Calculated properties

- Ti7Nb2C6Sb2 in No. 12, interstitial He atom: DFT-r2SCAN E_bind (single He interstitial) -0.88 eV, effective volume of one added helium atom 1.8 Å3, Δμ_tot of the cell upon incorporation of a single He atom 0.00 Bohr magnetons
- tetragonal zircon BiVO4, interstitial He atom: DFT-r2SCAN E_bind (single He interstitial) -0.74 eV, effective volume of one added helium atom 3.6 Å3, Δμ_tot of the cell upon incorporation of a single He atom 0.00 Bohr magnetons
- NaTi3Ru3AlBi in I-4m2, interstitial He: DFT-r2SCAN E_bind (single He interstitial) -0.17 eV, effective volume of one added helium atom 14.7 Å3, Δμ_tot of the cell upon incorporation of a single He atom 0.00 Bohr magnetons
- Lu6PtGe2Si7 in No. 6, interstitial He atom: DFT-r2SCAN E_bind (single He interstitial) -1.33 eV, effective volume of one added helium atom 7.5 Å3, Δμ_tot of the cell upon incorporation of a single He atom 0.00 Bohr magnetons
- HfTa2C2 in No. 71, interstitial He atom: DFT-r2SCAN (remark: in a cell of 20 atoms) E_bind (single He interstitial) -3.15 eV, effective volume of one added helium atom 5.1 Å3
- PdP2 in No. 15, interstitial He atom: DFT-r2SCAN E_bind (single He interstitial) -1.51 eV, effective volume of one added helium atom 7.3 Å3, Δμ_tot of the cell upon incorporation of a single He atom 0.00 Bohr magnetons
- CaNb2O4 in No. 57, interstitial He atom: DFT-r2SCAN E_bind (single He interstitial) -0.54 eV, effective volume of one added helium atom 2.3 Å3, Δμ_tot of the cell upon incorporation of a single He atom 0.00 Bohr magnetons
- PdPtAl4 in No. 123, interstitial He atom: DFT-r2SCAN E_bind (single He interstitial) -1.32 eV, effective volume of one added helium atom 4.0 Å3, Δμ_tot of the cell upon incorporation of a single He atom 0.00 Bohr magnetons
- Pd7Al13 in No. 156, interstitial He atom: DFT-r2SCAN (remark: in a cell of 20 atoms) E_bind (single He interstitial) -1.21 eV, effective volume of one added helium atom 3.8 Å3
- Y3IrPd3 in No. 148, interstitial He atom: DFT-r2SCAN (remark: in a cell of 14 atoms) E_bind (single He interstitial) -1.95 eV, effective volume of one added helium atom 7.3 Å3
- GeSi2N4 in No. 11, interstitial He atom: DFT-r2SCAN E_bind (single He interstitial) -0.37 eV, effective volume of one added helium atom 0.7 Å3, Δμ_tot of the cell upon incorporation of a single He atom 0.00 Bohr magnetons
- ZnCO3 in No. 152, interstitial He atom: DFT-r2SCAN E_bind (single He interstitial) -0.65 eV, effective volume of one added helium atom 20.1 Å3, Δμ_tot of the cell upon incorporation of a single He atom 0.00 Bohr magnetons